Simulation summary

Compound, Symmetry, Functional, Result
Y2Ru, I4/mcm, r²SCAN, a-axis plasma energy 3.1 eV; Drude plasma energy ħω_p in the c direction 3.7 eV
HgLi3, "Fm-3m, cubic", r²SCAN, plasma energy ħω_p 6.8 eV; square root of the mean-square Fermi velocity 0.88 ×10⁶ m/s; sum of the spin-up and spin-down DOS at the Fermi energy 0.39 per eV per atom; dimensionless electron–phonon coupling (EPC) strength λ 0.82; λtr 0.85; λtr-weighted median phonon energy 5.2 meV
L12 ZrRh3, Pm-3m, r²SCAN, plasma energy ħω_p 6.2 eV; square root of the mean-square Fermi velocity 0.51 ×10⁶ m/s; sum of the spin-up and spin-down DOS at the Fermi energy 0.83 per eV per atom; dimensionless electron–phonon coupling (EPC) strength λ 0.43; λtr 0.43; λtr-weighted median phonon energy 19 meV
Rh2LaB2C, "I4/mmm, tetragonal", r²SCAN, plasma energy ħω_p 4.5 eV; square root of the mean-square Fermi velocity 0.56 ×10⁶ m/s; logarithmic average phonon frequency ω_log 22 meV; coupling-weighted RMS phonon energy 45 meV; product λ⟨ω²⟩ of electron-phonon coupling strength and mean-square phonon energy 610 meV²; phonon energy at which the cumulative electron-phonon coupling λ(ω) reaches half its total 17 meV
Cu2BaSb2, "P4/nmm, tetragonal", r²SCAN, plasma energy ħω_p 4.5 eV; square root of the mean-square Fermi velocity 0.79 ×10⁶ m/s; logarithmic average phonon frequency ω_log 10 meV; coupling-weighted RMS phonon energy 12 meV; product λ⟨ω²⟩ of electron-phonon coupling strength and mean-square phonon energy 41 meV²; phonon energy at which the cumulative electron-phonon coupling λ(ω) reaches half its total 11 meV
ThRh2B2C, I4/mmm, r²SCAN, a-axis plasma energy 4.2 eV; Drude plasma energy ħω_p in the c direction 4.8 eV
SnGaNb4C2, "P-6m2, hexagonal", r²SCAN, plasma energy ħω_p 4.8 eV; square root of the mean-square Fermi velocity 0.54 ×10⁶ m/s; sum of the spin-up and spin-down DOS at the Fermi energy 0.46 per eV per atom; dimensionless electron–phonon coupling (EPC) strength λ 0.60; λtr 0.61; λtr-weighted median phonon energy 21 meV
HfScB4, "P6/mmm, hexagonal", r²SCAN, plasma energy ħω_p 5.5 eV; square root of the mean-square Fermi velocity 0.73 ×10⁶ m/s; logarithmic average phonon frequency ω_log 49 meV; coupling-weighted RMS phonon energy 60 meV; product λ⟨ω²⟩ of electron-phonon coupling strength and mean-square phonon energy 960 meV²; phonon energy at which the cumulative electron-phonon coupling λ(ω) reaches half its total 62 meV
Ag2Pd3Sr, "P6/mmm, hexagonal", r²SCAN, a-axis plasma energy 4.1 eV; Drude plasma energy ħω_p in the c direction 4.8 eV
RuMo3Nb4, "Pmmm, orthorhombic", r²SCAN, plasma energy ħω_p 6.0 eV; square root of the mean-square Fermi velocity 0.66 ×10⁶ m/s; sum of the spin-up and spin-down DOS at the Fermi energy 0.52 per eV per atom; dimensionless electron–phonon coupling (EPC) strength λ 0.30; λtr 0.27; λtr-weighted median phonon energy 24 meV
CuZr6Te2, "P-62m, hexagonal", r²SCAN, plasma energy ħω_p 2.2 eV; square root of the mean-square Fermi velocity 0.26 ×10⁶ m/s; logarithmic average phonon frequency ω_log 18 meV; coupling-weighted RMS phonon energy 20 meV; product λ⟨ω²⟩ of electron-phonon coupling strength and mean-square phonon energy 110 meV²; phonon energy at which the cumulative electron-phonon coupling λ(ω) reaches half its total 19 meV
BaIrCuAl5, Imm2, PBEsol+SOC, "a-axis plasma energy 5.2 eV; ħω_p,b 3.4 eV; Drude plasma energy ħω_p in the c direction 3.9 eV"